With binary-encounter-Bethe (BEB) theory on G0W0 levels//ωB97X-D3(BJ), we obtain for gaseous AlCl2(OMe) (name: dichloro(methoxo)aluminium) (remark: not checked against measurements) an E(σ_max) for electron-impact ionization of 72 eV.

Calculations on the etch step *Zr + *OH + HF(g) + NH3(g) → *Zr-F + H2O(g) + NH3(g) (HF turning OH into H2O, with NH3 as the proton's relay) on hydroxylated m-ZrO₂(1̄11), 2.3 terminal OH, 2.3 bridging OH and 2.3 H₂O nm⁻² (supercell cross-section 1.33 nm²) with rev-vdW-DF2//r2SCAN+rVV10 (remark: not checked against measurements) yield a co-adsorption energy of the two reactant molecules (negative if bound) of -2.02 eV, a reaction energy from separated reactants to separated products of -0.23 eV and a reaction energy E_rxn (separated reactants to separated products, best of the sites sampled) of -0.47 eV.

With rev-vdW-DF2, we obtain for W(CH₃)Br₄ adsorbed on the W(110) surface (remark: this method missed its lab check; some starts fell apart, so it may be short-lived) an energy of formation from W(s), HBr(g), CH₄(g) and H₂(g) of -5.32 eV.

With r2SCAN meta-GGA, we obtain for cubic rocksalt (B1) AlN with gallium and lutetium substituting 4.17% and 4.17% of the cations, respectively (cell and ions relaxed to zero stress, single Al₄₄Ga₂Lu₂N₄₈ SQS cell) (remark: the same calculation in r2SCAN+rVV10 missed its lab check) a total energy difference with respect to the wurtzite phase of 381.8 meV per formula unit.

Calculations on an O atom (bonded to 2 In and 1 Ga; 3.60 Å from the defect) at an O vacancy holding two H (charge +2; as one H on metal and a hydroxyl; the missing O was bonded to 1 In and 2 Ga; nearest metals Ga at 1.8 Å, In at 2.2 Å, Ga at 2.5 Å, Ga at 3.4 Å and Ga at 3.8 Å) in amorphous In-Ga-Zn oxide (In:Ga:Zn = 2:3:1) with HSE06 on r2SCAN geometries (remark: such values missed their lab check; a learned potential made the glass) yield a ¹⁷O quadrupole coupling constant (C_Q) of 4.82 MHz.

Calculations on the [0001]-oriented step edge on the (101̄0) face of Co (P6₃/mmc) ((21̄1̄0) vicinal slab, no reconstruction, step height 1 layer, terrace width 3.7 Å, short first interlayer spacing on the terrace, lowest-energy step-edge termination (PBEsol), minimum coordination number 7 at Co) with DFT (PBEsol) (remark: such dipoles came out smaller than the few measured ones) yield a step dipole moment per repeat unit (positive when it reduces the work function) of 0.153 D.

With transition-state theory on r2SCAN+rVV10, we obtain for an isolated Rh adatom at the B-type step (triangular microfacet) on Ag(111) (remark: this method missed its lab check on barriers; the adatom is metastable, as it's lower once it enters or rearranges the surface; the prefactor is assumed, and may be tenfold off; only a scale, as the barrier is under 3 kT) a per-path rate constant for interlayer exchange down the step at 25 °C of 1.7e+12 s⁻¹, a per-path rate constant for interlayer exchange down the step at 100 °C of 1.7e+12 s⁻¹, a per-path rate constant for interlayer exchange down the step at 250 °C of 1.8e+12 s⁻¹ and a per-path rate constant for interlayer exchange down the step at 400 °C of 1.9e+12 s⁻¹.

Calculations on the etch step SF6(g) → 2 F (each on 2 Ru) + SF4 (on 1 Ru), where the SF4 is held only through its F, with no bond from its S to the surface (SF6 breaking its S-F bond) on bare ruthenium (101̄0) facet (0.92 nm^2 surface supercell) with rev-vdW-DF2//r2SCAN+rVV10 (remark: not checked against measurements; its electronic state is in doubt; r2SCAN+rVV10's magnetism here may be an artefact) yield a barrier height measured from the adsorbed state of -0.08 eV, a transition-state energy relative to the separated reactants of -0.28 eV, an Ea,rev of 3.11 eV and an effective barrier, defined as the largest rise from any state to a later state of 0.00 eV.

With HSE06 ΔSCF on r2SCAN+rVV10 geometries, we obtain for a surface O atom (bonded to H and Zn, and to Zn of the adsorbate; 0.7 Å above the adsorbate-free surface's top heavy atom) beside the adsorbed product of the step O-ZnEt* + OH → O-Zn(OH)* + Et (earlier: ZnEt2 binds at O-H and loses Et as C2H6) on hydroxylated wurtzite ZnO(0001) (5.6 bridging OH/nm²) (θ = 0.92 nm⁻²) (remark: its lab check passed, but had no case like this; the slab has an unscreened polarization field; the slab's own field lowers the top's lines by roughly 0.2 eV against the substrate's; the product may have lower forms) an O 1s core ionization energy (relative to the vacuum level of the surface with no adsorbate, calibrated using one experimental peak) of 535.21 eV and an O 1s chemical shift referenced to the substrate's own O 1s line of 2.10 eV.

With HSE06 hybrid DFT, we obtain for the Zr–La complex (Zr_Hf–La_Hf) in monoclinic HfO₂ (charge +2, spin 3/2, about C1 symmetry, nucleus: Zr with 7 O at 2.05 to 2.19 Å, part of the defect, 7.86 Å from the atom with the most spin) (remark: the isotropic part is numerically unsure by about 3 MHz; the isotropic part lacks core polarization) an A(⁹¹Zr) principal value (smallest in magnitude) of 4.11 MHz, a ⁹¹Zr principal hyperfine coupling constant of intermediate magnitude of 4.80 MHz and a zirconium-91 principal hyperfine coupling (largest in magnitude) of 4.87 MHz.

With r2SCAN+rVV10, we obtain for Y/W co-doped tetragonal Hf₀.₅Zr₀.₅O₂ (P42/nmc) with 6.25% Y and 3.12% W on the cation sites (cell and ions relaxed to zero stress, single Zr₁₅Hf₁₄Y₂WO₆₄ SQS cell) an ECN(Y) of 7.7, an average bond length of Y of 2.310 angstrom, an ECN(Hf) of 6.6, an average bond length of Hf of 2.138 angstrom, an ECN(Zr) of 6.7 and an average bond length of Zr of 2.153 angstrom.

Calculations on Hf on La's site next to interstitial O in hexagonal La2O3 (P-3m1) (charge -1, C3 but nearly C3v symmetry, local vibrational mode: the 3rd highest of 4, mostly of atoms other than the defect's O, 2-fold degenerate) with r2SCAN meta-GGA (remark: the structure may be metastable in r2SCAN; may lie within the host's longitudinal optical band) yield a fraction of the mode's kinetic energy on one O atom 2.99 Å from the defect O atom of 0.21, a fraction of the mode's kinetic energy on one O atom 3.02 Å from the defect O atom of 0.19, a fraction of the mode's kinetic energy on one O atom 2.98 Å from the defect O atom of 0.18, a kinetic energy fraction of the mode localized on a Hf neighbor at 1.94 Å from the defect O of 0.05 and a fraction of the mode's kinetic energy on a nearby O atom of 0.05.

Calculations on the reaction MoCl5* + Zn* → MoCl4* + ZnCl* on Mo(110) precovered with 14.3 Zn per nm² (1.12 nm² cell) with optB88-vdW//rev-vdW-DF2 (remark: the same calculation in rev-vdW-DF2 missed its lab check on clean surfaces' barriers; close to its periodic image, so may depend on the cell's size; the path may rise further; only an estimate, as no saddle converged) yield an Ea relative to separately adsorbed reactants of 0.19 eV.

With optB88-vdW//rev-vdW-DF2, we obtain for AlI3 adsorbed on Al/Rh-terminated RhAl(110) precovered with 15.8 Rh per nm² (1.01 nm² cell) (remark: the same calculation in rev-vdW-DF2 missed its lab check on clean surfaces; the surface itself rearranges; a bond is so stretched that an adsorbate may be little more than its pieces; an adsorbed state may be short-lived; it may split as it lands; a ligand has nearly left the adsorbed molecule) an E_ads (negative if bound) of -4.79 eV.

Calculations on SiH3SiHSiH3 adsorbed on Si-terminated tetragonal WSi2(112) precovered with 4.0 N(CH3)2 per nm² (1.24 nm² cell) with RPBE//rev-vdW-DF2 (remark: the same calculation in rev-vdW-DF2 missed its lab check on clean surfaces) yield an energy of formation from SiH₄(g) and H₂(g) of 1.70 eV and a ΔE_ads relative to the clean surface (positive = weaker adsorption) of 2.01 eV.

With r2SCAN+rVV10, we obtain for a three-Ga-backed As dangling-bond trap near the HfO₂-on-GaAs(110) interface (1.2 Å into the GaAs from interface 2, the lower (110) face of GaAs against HfO2, total charge 0, reaction: As• + H2O → As-OH + H) (remark: one path at one site in one model; the released atom ends up bonded, not free; an end point may not be fully relaxed; more than one step, with one saddle converged; not checked against measurements) a relative energy of the transition state (zero: separated neutral dangling bond and H₂O gas molecule) of 1.11 eV.

With r2SCAN meta-GGA, we obtain for Y-for-Ru substitution in amorphous Ru₃₇Ta₃₇N₂₆ (averaged over the different sites) (remark: not checked against measurements; a learned potential made the glass; only 2 sites gave a value) a substitution energy with bulk Y and bulk Ru as reference states of 0.62 eV.

Calculations on an ordered monolayer of the phosphonic acid C10H6F17O3P (R-PO(OH)2 → RPO3H* + ½ H2, R = 1H,1H,2H,2H-perfluorodecyl) on bare Ir(111) (2.24 molecules per nm², 1 per cell) with r2SCAN+rVV10 on rev-vdW-DF2 geometries (remark: not checked against measurements; a thicker slab probably binds a little more strongly) yield an energy change per molecule on reaction of the gas with the uncoated surface (negative if energy is released) of -1.94 eV.

With HISS, we obtain for interstitial O near the interface of SiO2 on Si0.75Ge0.25(001) strained to Si (1.9 Å into the amorphous SiO2 from interface 1, bonded to 1 Ge + 2 Si at charge +1, bonded to 2 Si at charge -2, Fermi level at the VBM of Si0.75Ge0.25, against O2 molecules) (remark: one site in one model; its depth differs with its charge; not checked against measurements) a formation energy (q = +1) of -3.16 eV.

Calculations on adsorbed Ru(CO)₅ on the aluminum-terminated (100) surface of RuAl already bearing 6.2 CO per square nanometer (cell cross-section 1.61 nm^2) with optB88-vdW//rev-vdW-DF2 (remark: the same calculation in rev-vdW-DF2 missed its lab check on clean surfaces) yield an E_ads (negative if bound) of -2.25 eV and a ΔE_ads relative to the clean surface (positive = weaker adsorption) of -0.10 eV.

With RPBE//rev-vdW-DF2, we obtain for the reaction Al(MeCp)Cl2* → Al(MeCp)Cl* + Cl* on Al-terminated D023-ZrAl3(110) (remark: this method puts whole depositions too far uphill) a reaction energy relative to isolated adsorbed species, without coadsorbate interactions of -0.13 eV.

With PBEsol on r2SCAN geometries, we obtain for an Ir atom inserted into amorphous La₂O₃ (in charge state +1, EF = (E_VBM + E_CBM)/2, averaged over the most favourable site per cell) (remark: not checked against measurements; a learned potential made the glass; the glass settled further in some cells) a solution energy relative to bulk Ir of 1.70 eV and a solution energy (atomic Ir reference) of -6.68 eV.

Calculations on [Ga(C₂H₃O₂)₃(H₂O)₃] (solvent: water) (octahedral, singlet, ligand bound by 3 carboxyl O; ligand, in any protonation state: acetate) with B3LYP-D4/C-PCM with 12 explicit outer waters yield an average distance from gallium to the coordinated carboxyl oxygen of 1.996 angstrom, an average Ga–OH₂ bond length of 2.002 angstrom, a number of H-bonds donated to outer-shell waters of 3 and a number of hydrogen bonds donated to the solute by outer-shell water molecules of 5.

With HSE06 on r2SCAN geometries, we obtain for an O atom (neighbours Ga at 1.84 Å (which has 4 O), Ga at 2.01 Å (4 O), Zn at 2.05 Å (5 O), Ga at 2.23 Å (5 O); 2.58 Å from the defect) at an O vacancy (charge +2; the missing O was bonded to 3 Ga; nearest metals Ga at 2.1 Å, Ga at 2.6 Å, Ga at 2.7 Å, Ga at 2.9 Å and Ga at 3.8 Å) in a-Ga-Zn-O (cation ratio Ga:Zn = 5:1) (remark: such values missed their lab check; a learned potential made the glass; includes a lasting rearrangement of the glass) a ¹⁷O quadrupole coupling constant (C_Q) of 2.52 MHz and an EFG tensor asymmetry of 0.82.